First-principles data

[PET-OMAD-S (machine-learned potential)] Ag2CdSiSeTe3 in P1, P1 order with 42% unlike pairs: formation energy per atom = -0.15 eV atom⁻¹
[DFT-LDA] Pd-Ni-Cu-Sn compound PdNiCuSn in Pmmm: formation energy per atom = -0.25 eV atom⁻¹